fcc argon by r2SCAN+D4 (remark: doubtful) → hole mass (harmonic mean over directions) 2.810 m_e
Al4GaNP4 (Imm2) by TASK → hole mass (harmonic mean over directions) 0.440 m_e
Ag2SnCl6 (R-3), under biaxial strain of -3% in the (0001) plane by r2SCAN+D3(BJ) (remark: doubtful) → hole mass (harmonic mean over directions) 1.871 m_e
hexagonal diamond Si (P63/mmc), +2.25% shear strain between [0001] and [1-100] by LDA (remark: doubtful: the gap is so narrow that the bands may be inverted) → hole mass (harmonic mean over directions) 0.267 m_e; vs lab value: unstrained Si (diamond, Fd-3m): hole mass 0.52 m_e (300 K)
ordered PbMgS0.5Se1.5 (P3m1) by r²SCAN → hole mass (harmonic mean over directions) 0.610 m_e
ThZrTiO6 (Cm), +1.6% uniaxial deformation along [100], cell otherwise fixed by GGA-PBEsol → hole mass (harmonic mean over directions) 1.470 m_e, energy relative to the unstrained cell 2.618 meV/atom, uniaxial stress, positive in tension 3.830 GPa
monoclinic tetrathiafulvalene (C6H4S4) by rVV10 → hole mass (harmonic mean over directions) 2.033 m_e
MgCd2Zn4Te7 (R3m), +1.5% biaxial strain in the (0001) plane, other dimensions held by r²SCAN → hole mass (harmonic mean over directions) 0.302 m_e, energy relative to the unstrained cell 4.067 meV/atom, mean in-plane stress, positive in tension 1.450 GPa
ordered MgTiIrIn0.5Al0.5 (P-4m2), under biaxial strain of +1% in the (001) plane by MVS → hole mass (harmonic mean over directions) 0.685 m_e, median energy of the optical transitions 2.784 eV
bismuth sulphide (P31c), under biaxial strain of -1.6% in the (0001) plane by HSE (remark: doubtful) → hole mass (harmonic mean over directions) 0.581 m_e
Ag2I4BrCl (Pm) by GGA-PBEsol → hole mass (harmonic mean over directions) 0.905 m_e
Mg2BeCd3Te6 (P3m1), under biaxial strain of -1.5% in the (0001) plane by mBJ → hole mass (harmonic mean over directions) 0.429 m_e